| compound | case | theory | remark | lowest segregation energy relative to an interstitial site in bulk RuAl (negative = favored) [eV] |
|---|---|---|---|---|
| interstitial N at the coincidence interface of RuAl(110) with Ti-terminated TiN(111) | one solute atom per 1.64 nm², matched at 13:21 surface cells, rotated by 11.3°, TiN strained by 1.7% and -1.2% | RPBE | not checked against measurements; an idealized interface, with no sites tried inside the TiN | -2.19 |